DFT (r2SCAN) gives the (110) surface of Mg2FeIr5B2 in P4/mbm (ending in half a plane of Fe over MgIr2) a vacuum work function of 4.32 eV.

DFT (r2SCAN) gives the Ti3Te (101) surface in #82 (top layer Te, then Te and Ti) a vacuum work function of 3.89 eV.

DFT (r2SCAN) gives the (010) surface of La2PtCu in Pmc21 (ending in LaCu over LaCu) a vacuum work function of 2.69 eV.

DFT (r2SCAN) predicts that the (10-10) surface of DyPdZn in P-62m (ending in half a plane of Zn over DyPdZn) has a vacuum work function of 3.67 eV.

DFT (r2SCAN) predicts that the Al3Ag2Sr (10-11) surface in #191 (top layer Ag, then Al) has a vacuum work function of 4.12 eV.

DFT (r2SCAN) predicts that the FeZr6Te2 (11-20) surface in #189 (top layer 2 Zr, then FeTe2) has a vacuum work function of 3.06 eV.

DFT (r2SCAN) predicts that the Zn2AgPdSc4 (10-11) surface in #166 (top layer half a layer of Ag, then Sc) has a vacuum work function of 3.51 eV.

DFT (r2SCAN) gives the AlGa4Fe (001) surface in #140 (top layer Al, then 2 Ga) a vacuum work function of 4.38 eV.

DFT (r2SCAN) predicts that the B2 AlRu (110) surface (top layer AlRu, then AlRu) has a vacuum work function of 4.77 eV.

DFT (r2SCAN) gives the Hf3P2 (001) surface in #62 (top layer half a layer of P, then Hf) a vacuum work function of 3.71 eV.

DFT (r2SCAN) gives the Zn5V4 (101) surface in #139 (top layer half a layer of V2Zn, then VZn2) a vacuum work function of 3.87 eV.

DFT (r2SCAN) predicts that the 6-MnP4 (001) surface in #2 (top layer P, then P and Mn) has a vacuum work function of 5.35 eV.